Within r2SCAN+rVV10, for the best-conducting or the mean polarisation, NaLi₃Ba₂As₃ (No. 189) is found to have a lowest plasmon energy (best-conducting or mean polarization) of 1.55 eV.

TlBa₂TeO₆ (No. 148) was studied in r²SCAN, where its mass density equals 7.38 g/cc, its energy relative to the most stable decomposition products equals 14 meV atom⁻¹, its atomization energy per atom equals 4.53 eV per atom and its DOS at E_F equals 0.13 per eV per atom.

LaIrGe (No. 109) was studied in r²SCAN, where its formation enthalpy equals -0.94 eV per atom.

ordered GaI₀.₅Cl₃.₅ (No. 5) was studied in rev-vdW-DF2, where its net magnetization equals 0.00 μB per atom.

LiBiO₂ (No. 72) was studied in r²SCAN, where its formation enthalpy equals -1.59 eV per atom.

Within r²SCAN, LiPt2Zn (Fm-3m) is found to have a ρ_ph(300 K) along the best-conducting direction (r2SCAN) of 4.23 μΩ-cm, a resistivity anisotropy ρ_max/ρ_min (r2SCAN) of 1, a phonon-limited electrical resistivity at 77 K from the Ziman formula of 0.82 μΩ-cm, a r2SCAN relative temperature coefficient of the electron-phonon resistivity, d(ln ρ)/dT, at 300 K of 0.358 % per K, a Drude relaxation time at 300 K (r2SCAN) of 24.1 fs and a Drude plasma frequency calculated with r2SCAN of 6.94 eV.

Within r²SCAN, Ba8Ti3SiS16 (Cm) is found to have a net magnetization of 0.00 μB per atom.

NaNbO₃ (No. 160) was studied in r2SCAN+rVV10, where its low-frequency dielectric constant equals 62.9. Experiment gives NaNbO3 (Pbcm) a static permittivity of 600 (single crystal).

Within HSE06, RbBaIrH6 (R-3m) is found to have a computed smallest valence-to-conduction band separation at the same k-point of 4.44 eV.

Cu5Zn4Ga (P4/mmm) was studied in r2SCAN, from the optical spectrum, where its plasma frequency ω_p of the free electrons equals 8.61 eV.

CsWO₄H (No. 14) was studied in a learned potential, harmonic, on a structure that the potential relaxed and DFT didn't, where its lowest Γ-point optical phonon frequency from a machine-learned potential (negative if imaginary) equals 43 cm⁻¹, its highest Γ-point phonon frequency without LO-TO splitting (machine-learning potential) equals 3641 cm⁻¹, its phonon ω_min over cell-doubling q (ML potential, < 0 if imaginary) equals 23 cm⁻¹, its MLIP minimum phonon frequency ω_min (negative if imaginary, otherwise 0) equals 0 cm⁻¹, its MLIP maximum phonon frequency equals 3642 cm⁻¹ and its first moment of the normalised phonon DOS from a machine-learned potential equals 535 cm⁻¹.

Within HSE06, KSrBi (No. 194) is found to have a computed band-gap energy of 0.27 eV.